First-principles data

When splitting of Ir(C₂H₄)(CO)₃* into co-products Ir(CO)₃* and C₂H₄* on the (111) face of iridium is calculated with harmonic transition-state theory on RPBE//rev-vdW-DF2 (remark: a ligand is bound by another atom than usual; an earlier saddle may be higher), the lg(k_fwd/s⁻¹) at 200 °C is 3.3, the lg(k_fwd/s⁻¹) at 300 °C is 5.1 and the lg(k_fwd/s⁻¹) at 400 °C is 6.5.